Calculated properties

According to r2SCAN, calcium indium oxide (Cmcm) (+1% equibiaxial strain in (100)) has a lowest zone-centre optic mode frequency (negative when imaginary) of 53.84 cm-1. According to r²SCAN+D3(BJ), SrCaHf2N4 (P4mm) has a lowest zone-centre optic mode frequency (negative when imaginary) of -53.71 cm-1, a mean clamped-ion dielectric constant of 6.014, a mean long-wavelength refractive index of 2.452 and a n_e − n_o of 0.038. At the PBEsol level, Rb₂PbZnF₆ (rubidium lead zinc fluoride) (Fm3̄m) shows a lowest zone-centre optic mode frequency (negative when imaginary) of -57.54 cm-1, a mean clamped-ion dielectric constant of 2.705, a mean long-wavelength refractive index of 1.645 and a n_e − n_o of 0.000. According to r2SCAN, ordered ScSi₀.₅Ge₀.₅ (Amm2) (strained +2.25% in shear between [010] and [001]) has a lowest zone-centre optic mode frequency (negative when imaginary) of 152.5 cm-1. According to PBEsol, TaNb5As2P4 (Imm2) (-1% biaxial strain in the (001) plane) has a lowest zone-centre optic mode frequency (negative when imaginary) of 61.97 cm-1. At the r2SCAN level, V2Ru3Zn (P4/mmm) shows a lowest zone-centre optic mode frequency (negative when imaginary) of 118.3 cm-1. At the r2SCAN level, Ca₃As₂P (P6̄2m) (ε_[0001] = +1.5%, uniaxial) shows a lowest zone-centre optic mode frequency (negative when imaginary) of 91.59 cm-1. According to Stillinger-Weber (force field), CdZn4Se4Te (Imm2) (at 2 GPa) has a lowest zone-centre optic mode frequency (negative when imaginary) of 49.49 cm-1. At the r2SCAN level, open-framework Si (Si24) (Cmcm) shows a lowest zone-centre optic mode frequency (negative when imaginary) of 58.89 cm-1. According to PBEsol+D3(BJ), NaBC (P-6m2) has a lowest zone-centre optic mode frequency (negative when imaginary) of 236.1 cm-1. At the PBEsol level, CsCdAs (cesium cadmium arsenide) (P4/nmm) shows a lowest zone-centre optic mode frequency (negative when imaginary) of 37.03 cm-1, a κ_l,avg (300 K) of 1.754 W/m-K, an in-plane (⊥ c) lattice thermal conductivity at 300 K of 2.329 W/m-K and a mean κ_lat of the monoisotopic crystal at T = 300 K of 1.758 W/m-K. According to PBEsol, Ta₂CdC (tantalum cadmium carbide) (P6₃/mmc) has a lowest zone-centre optic mode frequency (negative when imaginary) of 46.73 cm-1, a basal-plane ρ_e-ph at 300 K of 43.54 micro-ohm cm, a phonon-limited resistivity along the c axis at 300 K of 34.18 micro-ohm cm, an EPC constant λ of 0.247 and a mean free path of electrons at 300 K of 8.373 nm. According to r2SCAN, PbZn3S2Se2 (Pm) has a lowest zone-centre optic mode frequency (negative when imaginary) of 34.84 cm-1. At the r2SCAN level, Y6Co4NiPd (I4/mmm) (+1.2% uniaxial strain along [100]) shows a lowest zone-centre optic mode frequency (negative when imaginary) of 67.18 cm-1. At the BEEF-vdW level, MoCu₂ intermetallic (I4/mmm) shows a lowest zone-centre optic mode frequency (negative when imaginary) of 145.3 cm-1. According to r²SCAN+D3(BJ), TiSe3 (P21/m) (+1.2% shear strain between [010] and [100]) has a lowest zone-centre optic mode frequency (negative when imaginary) of 44.89 cm-1. At the PET-OMat-S (machine-learned potential) level, Sr₂In₂PAs (P6̄m2) (constrained to the Sr₂Au₂PAs lattice) shows a lowest zone-centre optic mode frequency (negative when imaginary) of -94.45 cm-1. At the HSE06 level, HfTiRuZn (I4/mmm) shows a lowest zone-centre optic mode frequency (negative when imaginary) of 108.1 cm-1. At the r²SCAN+D3(BJ) level, AuCdI₃ (gold cadmium iodide) (C2/m) shows a lowest zone-centre optic mode frequency (negative when imaginary) of 12.01 cm-1, a mean clamped-ion dielectric constant of 5.598 and a mean long-wavelength refractive index of 2.366. At the PBEsol level, Zr₄AgAl₃ intermetallic (I4/mmm) shows a lowest zone-centre optic mode frequency (negative when imaginary) of 105.2 cm-1, a basal-plane ρ_e-ph at 300 K of 24.32 micro-ohm cm, a phonon-limited resistivity along the c axis at 300 K of 99.28 micro-ohm cm, an EPC constant λ of 0.572 and a mean free path of electrons at 300 K of 4.213 nm. According to r2SCAN, Co₃PdMn₄ intermetallic (Im3̄m) (constrained to the Co₃NiMn₄ lattice) has a lowest zone-centre optic mode frequency (negative when imaginary) of 158.2 cm-1. At the PBEsol level, ordered Mg₀.₅Zn₀.₅O (Cmmm) (+0.75% equibiaxial strain in (001)) shows a lowest zone-centre optic mode frequency (negative when imaginary) of 67.52 cm-1, a κ_l,avg (300 K) of 26.86 W/m-K and a mean κ_lat of the monoisotopic crystal at T = 300 K of 28.47 W/m-K. According to MACE-MPA-0 (machine-learned potential), V₄WRu intermetallic (P4/mmm) has a lowest zone-centre optic mode frequency (negative when imaginary) of 95.09 cm-1. According to HSE06, VPd₇ intermetallic (Fm3̄m) has a lowest zone-centre optic mode frequency (negative when imaginary) of 83.56 cm-1.